First-principles data

Compound; Symmetry; Case; Method; Remark; Result
Ca3Zn8In3; C2/m; neutral In vacancy (8-fold site), 28-atom cell; DFT (r2SCAN); -; density of states within about 0.4 eV of the Fermi energy 0.418 states/eV per atom
NiPt₄La; P3̄1m; Ir_Pt center (6-fold site), 1 in 24; DFT (PBEsol); -; substitutional energy 0.9 eV
Bi₃Y₈SbTe₄; R3̄m; Br_Te center (site 1 of 2), 1 in 8; r2SCAN+D3(BJ); -; substitutional energy 0.8 eV
InLuI₆; C2; -; PET-MAD-S 1.6+D3(BJ) (machine-learned potential); without LO-TO splitting; highest Γ-point phonon frequency 157 cm⁻¹
Ga₆InAs₇; R3; -; hybrid DFT (HSE06); -; "calculated largest energy gap near the Fermi level 1.173 eV; calculated gap between the highest occupied and lowest unoccupied levels 1.173 eV"
Sc4C2Bi; R-3m; Ge substituting for Bi, 1 in 4; HISS; -; density of states within about 0.4 eV of the Fermi energy 0.374 states/eV per atom
Ni₂YGe(101̄0); P6₃/mmc; 3.5 Å film; DFT (r2SCAN); -; γ_surf 2.0 J/m^2
Nb₅Te₄; I4/m; Na_Nb center (12-fold site), 1 in 15; PET-OMat-S (machine-learned potential); -; substitutional energy 2.2 eV
Rb2K2OBr2; I4/mmm; (100) surface, 10.3 Å film; DFT (r2SCAN); -; calculated smallest valence-to-conduction band gap at the same k-point 1.359 eV
SrZn2InGa; I4mm; -; hybrid DFT (HSE06); doubtful: it includes the strain energy of another functional's geometry; E_form -0.3 eV/atom
HgCdSSe(112̄0); P3m1; 10.6 Å film; DFT (PBEsol); -; calculated Eg 1.0 eV
Ga₂InScN₄; R3̄m; neutral V_Sc center, 32-atom cell, from the pure elements; DFT (r2SCAN); -; defect formation enthalpy ΔHf 8.9 eV